Calculated properties

[derived from DFT (r2SCAN)] Li₂₄Zr₆O₁₉(O₂)₅ [Cm, monoclinic], start: r²SCAN: starting DFT (r2SCAN) gap for G0W0 = 2.95 eV
[r2SCAN] MnSi₂P₄ [Cm, monoclinic]: magnetic moment per atom = 0.14 Bohr magnetons per atom
[r2SCAN] YMnSiO5 [C2/c]: largest atomic magnetic moment = 3.13 Bohr magnetons, magnetization = 0.00 T, magnetic energy difference ΔE = E_other − EFM (lowest-energy other order) = -9 meV per magnetic atom
[r2SCAN+rVV10] NiAuTe [C2/m, monoclinic]: density ρ = 11.63 g/cc, energy relative to competing phases = 41 meV per atom, cohesive energy = 3.84 eV atom⁻¹, electronic DOS g(EF) = 0.47 per eV per atom
[r2SCAN] BaFe₂GeSe₆ [P3₂, trigonal]: average volume per atom = 26.5 A^3/atom
[r2SCAN+rVV10] (111̄)-oriented RbCdInBi₂ surface [P2/m, monoclinic]: surface energy per unit area = 0.31 J/m2
[PET-MAD, harmonic, on a structure that the potential relaxed and DFT didn't] CrHfO₅ [P4₁2₁2, tetragonal]: MLIP-predicted lowest ω_opt(Γ) (< 0 if imaginary) = 28 cm^-1, ML-potential frequency of the top Gamma-point phonon excluding the LO shift = 1031 cm^-1, lowest vibrational wavenumber among modes that double the unit cell (machine-learned force field, negative when imaginary) = 33 cm^-1, frequency of the most unstable phonon mode with a machine-learned interatomic potential (negative, or 0 if all modes are stable) = 0 cm^-1, MLIP maximum phonon frequency = 1031 cm^-1, average phonon frequency from a machine-learning interatomic potential = 410 cm^-1
[optB86b-vdW] Cu₃RuS₈ [R3̄, rhombohedral]: density ρ = 4.81 g/cc, energy relative to competing phases = -9 meV per atom, electronic DOS g(EF) = 0.32 per eV per atom
[r2SCAN+rVV10] (202̄1)-oriented NiAs-type chromium(II) selenide surface [P6₃/mmc, hexagonal]: surface energy per unit area = 0.78 J/m2
[r2SCAN+rVV10] GaSn2Sb [P-421m]: E_form = -0.08 eV atom⁻¹
[r2SCAN] Ta₁₃Sn₃ [Pmmm, orthorhombic]: density ρ = 15.20 g/cc, cohesive energy = 7.17 eV atom⁻¹, electronic DOS g(EF) = 0.982 per eV per atom
[r2SCAN+rVV10] (110)-oriented RhVTe₂ surface [P2₁/m, monoclinic]: surface energy per unit area = 1.08 J/m2
[r2SCAN+rVV10] Y2Te2S [Pbcn]: magnetic moment per atom = 0.00 Bohr magnetons per atom
[r2SCAN] ScRuN [P4/mmm, tetragonal]: density ρ = 7.20 g/cc, energy relative to competing phases = 232 meV per atom, cohesive energy = 6.26 eV atom⁻¹, electronic DOS g(EF) = 0.21 per eV per atom
[r2SCAN] BaAg [Pm3̄m, cubic]: density ρ = 6.00 g/cc, cohesive energy = 2.68 eV atom⁻¹, electronic DOS g(EF) = 0.942 per eV per atom [experimental value: BaAg (FeB type, Pnma): density = 5.68 g/cm³ (X-ray diffraction)]
[r2SCAN] Zr₂Mn₃Ga [P6₃/mmc, hexagonal]: E_form = -0.32 eV atom⁻¹
[r2SCAN] Ba₂Mg₃O₅ [Cmc2₁, orthorhombic]: average volume per atom = 14.5 A^3/atom
[r2SCAN+DMFT at 600 K] vanadium monoxide (VO) [Pmmn, orthorhombic]: share of the density of states projected onto magnetic ions at the poorer gap edge in dynamical mean-field theory (0 if there is no gap or a wide band sets it) = 92 %
[r2SCAN+rVV10] CoRhBi [P4/nmm]: density ρ = 11.77 g/cc, cohesive energy = 4.31 eV atom⁻¹, electronic DOS g(EF) = 0.751 per eV per atom
[r2SCAN] ThFe2AlC [Cmcm]: magnetic moment per atom = 0.00 Bohr magnetons per atom
[r2SCAN+rVV10] Cs₂Pb₅B₄Se₁₂ [P1, triclinic]: density ρ = 5.38 g/cc, energy relative to competing phases = 100 meV per atom, cohesive energy = 3.77 eV atom⁻¹
[PBEsol+DMFT at 600 K, paramagnetic] lithium cuprate (Li₂CuO₂) [Immm, orthorhombic], double counting: following, bands: pbesol, kelvin: 600: DMFT long-time local moment along one axis in the paramagnetic state, maximum over sites = 0.86 Bohr magnetons, largest instantaneous local magnetic moment along one axis from DMFT = 0.95 Bohr magnetons
[r2SCAN] Ga₂SiO₃ [P3̄1m, trigonal]: E_form = -1.82 eV atom⁻¹
[r2SCAN+U] manganese oxyhydroxide (MnO(OH)) [Cc, monoclinic]: E_form = -1.65 eV atom⁻¹ [experimental value: MnO(OH) (monoclinic, P21/c): formation enthalpy = -577 kJ/mol (298 K)]
[r2SCAN] (111)-oriented Sc₆Ni₈Ru₈Si₇ surface [Fm3̄m, cubic], ISPIN = 1: surface energy per unit area = 2.06 J/m2
[r2SCAN+rVV10] Y₂ZrGeSe₆ [P2₁/m, monoclinic]: average volume per atom = 25.5 A^3/atom
[r2SCAN+rVV10] germanium selenide (GeSe) [R3̄m, rhombohedral]: E_form = -0.24 eV atom⁻¹ [experimental value: GeSe (Pnma): formation enthalpy = -50.3 kJ/mol (298.15 K, fluorine combustion calorimetry)]
[r2SCAN] Li₂Cu₂O₃ [Ama2, orthorhombic] (remark: the magnetic order is undecided): magnetic moment per atom = 0.08 Bohr magnetons per atom
[r2SCAN] Ho₂OsAl₃ [P6₃/mmc, hexagonal]: density ρ = 8.87 g/cc, energy relative to competing phases = -53 meV per atom, electronic DOS g(EF) = 0.50 per eV per atom
[r2SCAN] MoMn3C2 [P-3m1]: magnetic moment per atom = 1.43 Bohr magnetons per atom
[r2SCAN] Ca₂Y₃Co₅C₅ [P4̄, tetragonal]: density ρ = 4.97 g/cc, cohesive energy = 5.41 eV atom⁻¹, electronic DOS g(EF) = 0.572 per eV per atom
[r2SCAN] Co₃RhSi₂ [R3̄m, rhombohedral]: E_form = -0.38 eV atom⁻¹